hexagonal Mo4AlGeC2 in P-6m2 was studied in r²SCAN+rVV10, where its DOS within ~0.2 eV of EF equals 0.532 states/eV per atom. MgCdPd4Ga2 in P4/mmm was studied in r²SCAN+rVV10, where its atomic volume equals 15.1 Å³ per atom.